{"compound": "schafarzikite-type NiSb2O4", "method": "r2SCAN+U shifted to the HSE06 gap", "lowest photon energy with direct absorption coefficient α_dir ≥ 1 μm⁻¹ [eV]": 3.46, "calculated absorption onset energy minus bandgap [eV]": 0.45, "lowest photon energy with direct absorption coefficient α_dir ≥ 10 μm⁻¹ [eV]": 4.23, "direct absorption coefficient at 589 nm [per μm]": 0.00, "ideal solar cell efficiency for a 0.5 μm thick absorber with direct absorption only [%]": 1.4}
{"compound": "Cs2PbBrCl3", "space_group": "No. 107", "method": "r2SCAN+rVV10 shifted to the HSE06 gap", "lowest photon energy with direct absorption coefficient α_dir ≥ 1 μm⁻¹ [eV]": 3.27, "calculated absorption onset energy minus bandgap [eV]": 0.00, "lowest photon energy with direct absorption coefficient α_dir ≥ 10 μm⁻¹ [eV]": 4.20, "direct absorption coefficient at 589 nm [per μm]": 0.00, "ideal solar cell efficiency for a 0.5 μm thick absorber with direct absorption only [%]": 2.4}
{"compound": "Li3Mg2RuO6", "space_group": "C2/m", "method": "r2SCAN shifted to the HSE06 gap", "lowest photon energy with direct absorption coefficient α_dir ≥ 1 μm⁻¹ [eV]": 3.00, "calculated absorption onset energy minus bandgap [eV]": 0.17, "lowest photon energy with direct absorption coefficient α_dir ≥ 10 μm⁻¹ [eV]": 3.20, "direct absorption coefficient at 589 nm [per μm]": 0.00, "ideal solar cell efficiency for a 0.5 μm thick absorber with direct absorption only [%]": 4.4}
{"compound": "C18H14Cl2N2Pd", "space_group": "C2/c", "method": "r2SCAN+rVV10 shifted to the HSE06 gap", "lowest photon energy with direct absorption coefficient α_dir ≥ 1 μm⁻¹ [eV]": 3.74, "calculated absorption onset energy minus bandgap [eV]": 0.15, "lowest photon energy with direct absorption coefficient α_dir ≥ 10 μm⁻¹ [eV]": 3.98, "direct absorption coefficient at 589 nm [per μm]": 0.00, "ideal solar cell efficiency for a 0.5 μm thick absorber with direct absorption only [%]": 0.5}